First-principles data

crystal  space group  case  theory  remark  result
HZO  Pc  tungsten substituting for hafnium neighboring nitrogen substituting for oxygen, polar orthorhombic phase, Hf and Zr in alternate (001) planes, charge 0, spin 1/2, on the O site with 2 Hf and 1 Zr at a mean 2.11 Å, about C1 symmetry, nucleus: Hf with 7 O at 2.02 to 2.31 Å, 3.77 Å from the atom with the most spin  r2SCAN on HSE06 geometries  -  site spin magnetisation (Voronoi-cell integration) 0.004 electrons
α-quartz GeO2  P3121  Y on Ge's site, charge +2, spin 3/2, about C1 symmetry, nucleus: O with 1 Ge at 1.71 Å and 1 Y at 1.98 Å, 2.96 Å from the atom with the most spin  PBEsol on HSE06 geometries  a lower, rearranged state exists; a state with opposed spins is lower; the ground state is unsure  isotropic ¹⁷O HFCC -2.62 MHz; axial component of the ¹⁷O hyperfine tensor, (A∥ − A_iso)/2 -6.94 MHz; ¹⁷O quadrupole coupling constant -3.98 MHz; site spin magnetisation (Voronoi-cell integration) 0.159 electrons
reaction Ru(PhEt)(chd)* + O* → Ru(chd)* + cyclo[C(CH2CH3)CH(O)CHCHCHCH]* on Ru(10-15) precovered with 5.9 O per nm²  -  1.69 nm² cell, PhEt: ethylbenzene, chd: 1,3-cyclohexadiene  r2SCAN+rVV10//rev-vdW-DF2  the same calculation in rev-vdW-DF2 missed its lab check on clean surfaces' barriers; a bond is so stretched that an adsorbate may be little more than its pieces; the layer rearranges into a higher form than its reference, and a lower one may exist; the search may have missed a lower arrangement of the layer; the barrier may be too low, as DFT didn't follow the whole path; only an estimate, as no saddle converged  ETS − EIS, with the reactants adsorbed separately as the initial state 1.46 eV
SiHCl3 adsorbed on Si-terminated Mo3Si(110) precovered with 11.8 N per nm²  -  1.35 nm² cell  RPBE//rev-vdW-DF2  the same calculation in rev-vdW-DF2 missed its lab check on clean surfaces; the surface itself rearranges; the layer rearranges into a lower form than its reference; may include a further rebuilding of the surface; it binds differently on the clean surface  shift in adsorption energy vs. the clean surface (positive if weaker) 0.05 eV
single Co adatom at a type-A step edge (square microfacet) of Ir(111)  -  -  r2SCAN+rVV10  -  E(step foot) − E(terrace) -1.228 eV
a Si vacancy with N in place of C beside it near the interface of SiO2 on the polar faces of 4H-SiC  -  3.2 Å into the 4H-SiC from interface 1, the Si face, (0001), of 4H-SiC against SiO2  hybrid DFT (HSE06)  one site in one model; a metastable level; the defect moves or rebonds away from this site; includes a wider rearrangement of the stack; its rebonding leaves an atom further out short of a bond; this method missed its lab check  +3/+2 CTL referenced to the 4H-SiC VBM 0.49 eV; +2/+1 CTL referenced to the 4H-SiC VBM 0.53 eV
reaction intermediate for Hf–O bond cleavage by F⁻ in Hf(OH)3-OHf(OH)3 (HfO2 cluster model) in aqueous solution  -  6 further explicit waters, etchant at 1 mol/L, a path on which the metal first binds the new group; at this point: with the bond whole and a new group other than water on the metal  ωB97M-V/SMD//B3LYP-D4  -  Hf–O(leaving group) Wiberg bond index 0.46; IAO partial charge of the central Hf 1.74 e; intrinsic atomic orbital (IAO) charge of the departing oxygen -0.83 e; Hf–F Wiberg index for the newly created bond 0.62
amorphous Ta2O5 surface with an OH density of 4.7 nm⁻²  -  reaction O-Ta(NtBu)(NEt2)2* + H2O → O-Ta(NtBu)(NEt2)(OH)* + HNEt2 (co-reactant's ligand exchange; following O-H* + Ta(NtBu)(NEt2)3 → O-Ta(NtBu)(NEt2)2* + HNEt2; the grafted Ta is bonded to one O of the surface), in-plane supercell area 1.27 nm²  transition-state theory on ωB97M-V//r2SCAN+rVV10  r2SCAN+rVV10 missed its lab check on barriers; one patch of a glass that a learned potential made; the starting surface has a lower form  log₁₀ of the rate of crossing the barrier from the gas, per free site, in s⁻¹, at p = 1 Torr and T = 300 °C 4.7; log₁₀ of the rate of crossing the barrier from the gas, per free site, in s⁻¹, at p = 1 Torr and T = 400 °C 4.3; log10 of the rate coefficient in s⁻¹ for crossing the barrier out of the adsorbed state at 100 °C 8.8; log10 of the rate coefficient in s⁻¹ for crossing the barrier out of the adsorbed state at 200 °C 9.7; log10 of the rate coefficient in s⁻¹ for crossing the barrier out of the adsorbed state at 300 °C 10.3; log10 of the rate coefficient in s⁻¹ for crossing the barrier out of the adsorbed state at 400 °C 10.7
otherwise clean Si0.5Ge0.5(001)-(2×1) coherently strained to Si (−2.0% strain)  -  reaction SiH2* → SiH* + H* (decomposition of an adsorbed fragment; the group's H moves to a surface Si atom that is two bonds from its site) bridging the two atoms of one dimer (Si and Si), in-plane supercell area 2.36 nm²  r2SCAN+rVV10  one random arrangement of the alloy  R(Si-H) in the transition-state geometry, bond broken 2.05 Å; lower bound on the imaginary mode frequency at the first-order saddle point 801 1/cm
V_O near the SiO2/GaN(1-100) interface  -  d = 1.5 Å from interface 1 into a-SiO2, local coordination 2 × Si  hybrid DFT (HSE06)  one site in one model; this method missed its lab check  one third of the trace of the 29Si hyperfine tensor A, atom with the most spin, charge state +1 -373.4 MHz
indium gallium oxide (amorphous, 1 In per 1 Ga)  -  O atom (bonded to 4 In; 3.23 Å from the defect) at an O vacancy with one H 2.1 Å away (charge -1; as H on metal; the missing O was bonded to 2 In and 1 Ga; the metals nearest to the vacant site are Ga at 1.6 Å, In at 2.0 Å, In at 2.2 Å, In at 3.7 Å and Ga at 3.7 Å)  LAK on r2SCAN geometries  such values missed their lab check; a learned potential made the glass; it may ionize in a larger cell; metals trap two of the electrons, and in HSE06 such forms are almost never as stable as charge +1  oxygen-17 quadrupolar coupling C_Q -1.61 MHz
α-Al2O3  R-3c  C on Al's site, net spin 2 μB at charge +3 and 1 μB at charge +2  DFT (r2SCAN)  one charge would lose its carrier to a band; from an extrapolated curve; such barriers missed their lab check, and real ones can be far lower  Marcus barrier for hole capture in charge state +2 0.38 eV
CH3OH* → CH3O* + H* step on a θ-CuAl2(101) slab with mixed Al/Cu termination  -  -  harmonic transition-state theory on rev-vdW-DF2  this method missed its lab check on barriers  decadic logarithm of the forward rate coefficient in s⁻¹ at 200 °C 10.3; decadic logarithm of the forward rate coefficient in s⁻¹ at 300 °C 10.7; decadic logarithm of the forward rate coefficient in s⁻¹ at 400 °C 11.1; log10 of the reverse rate coefficient in s⁻¹ per surface site at 300 °C, for unit coverages of the reacting species 2.4; log10 γ at 300 °C, γ = reaction probability per gas-surface collision -0.1
h-BN  P63/mmc  vacancy of B, net spin 1 μB at charge 0 and 2 μB at charge -1  DFT (r2SCAN)  may be a broken-symmetry spin state; such barriers missed their lab check, and real ones can be far lower  classical activation energy for hole capture at charge -1, from the CC diagram 0.30 eV; Marcus barrier for hole capture in charge state -1 0.28 eV
the gas-phase dissociative ionization e⁻ + Ni(CO)2(NCMe) → Ni(CO)(NCMe) + CO⁺ + 2 e⁻  -  NCMe: acetonitrile  r2SCAN-D4//ωB97X-D3(BJ)  not checked against measurements  thermodynamic threshold (T = 0 K) 15.48 eV
reaction [Sc(H3SiO4)(H2O)5]²⁺ ⇌ [Sc(H3SiO4)(OH)(H2O)4]⁺ + H⁺ in aqueous solution  -  ligand, in any protonation state: silicate  PBE0-D3(BJ)/SMD//B3LYP-D4 with 12 explicit outer waters  the same calculation in ωB97M-V/SMD missed its lab check; the method's mean absolute error on like measurements is 2.2 log units  −log₁₀ Ka (T = 25 °C) 1.0
gallium nitride  -  fluorine interstitial neighboring manganese substituting for gallium, charge 0, spin 3/2, about Cs symmetry, nucleus: Mn with 1 F at 1.82 Å and 4 N at 1.92 to 2.02 Å, part of the defect and with the most spin  r2SCAN on HSE06 geometries  not checked against measurements; the sign means little, as η is near 1  manganese-55 quadrupolar coupling constant -46.8 MHz
perovskite BaZrO3 with 2 substitutional Er_Zr and 1 V_O in 8 formula units  -  zero-stress geometry, most favorable configuration found, SG Pmm2  r2SCAN+rVV10  not checked against measurements  maximum O displacement from the ideal position 0.41 Å
gallium zinc oxide (amorphous, 1 Ga per 2 Zn)  -  H atom (neighbours Ga at 1.67 Å (which has 4 O), Zn at 1.97 Å (3 O); nearest O at 2.65 and 2.73 Å) at an O vacancy holding one H (charge +1; as H on metal; the missing O was bonded to 1 Ga and 3 Zn; nearest metals Ga at 1.9 Å, Zn at 2.0 Å, Zn at 2.5 Å, Zn at 2.6 Å and Zn at 3.5 Å)  LAK on r2SCAN geometries  such values missed their lab check, which had only other elements; a learned potential made the glass  ²H quadrupolar coupling constant (C_Q) 0.061 MHz; electric field gradient asymmetry parameter 0.12
gaseous BrO2  -  name: bromine dioxide  binary-encounter-Bethe (BEB) theory on Hartree-Fock orbitals with an ωB97M-V threshold  this method missed its lab check; its ionization threshold is unsure  maximum total electron-impact ionization cross section 5.74 Å²
regular Si-O bond near the interface of HfO2/nitrided SiO2 on Si(001)  -  1.4 Å into the amorphous SiO2 from interface 2, the first interface of SiO2 with HfO2, total charge 0, reaction: among the atoms of Si-O + a free H atom, a step that breaks Hf-O and Hf-O and forms Hf-O, Hf-O, Hf-O and O-H  RPBE  one path at one site in one model; may include a change elsewhere in the stack; not checked against measurements  initial-state energy relative to the neutral site and a free H atom 0.17 eV
indium zinc oxide (amorphous, 1 In per 3 Zn)  -  Zn atom (bonded to 4 O; 3.12 Å from the defect) at an O vacancy (charge +2; the missing O was bonded to 1 In and 3 Zn; nearest metals Zn at 2.3 Å, Zn at 2.3 Å, Zn at 2.5 Å, In at 2.5 Å and Zn at 3.1 Å)  HSE06 on r2SCAN geometries  such values missed their lab check; a learned potential made the glass; includes a lasting rearrangement of the glass  C_Q(⁶⁷Zn) -15.2 MHz
OH-terminated m-ZrO2(001) (7.5 bridging OH nm⁻²)  -  Ti atom (in C9H21O3Ti; bonded to 3 O, and to 3 O of the surface) of the adsorbed product of the step O-H* + Ti(OiPr)4 → O-Ti(OiPr)3* + iPrOH, at a coverage of 0.93/nm²  PBEsol ΔSCF on r2SCAN+rVV10 geometries  its lab check passed, but had no case like this; its calibration, in a metal, may not carry over; the product may have lower forms; less sure for a transition metal in a compound  Ti 2p3/2 binding energy (referenced to the vacuum level of the adsorbate-free surface, calibrated to one measured line) 462.10 eV
anatase TiO2  I41/amd  Cu on Ti's site, net spin 2 μB at charge -1 and 1 μB at charge -2  DD-r2SCAN  the carrier changes its orbital on the way; such barriers missed their lab check, and real ones can be far lower  Marcus barrier height for electron trapping at the defect with charge -1 0.24 eV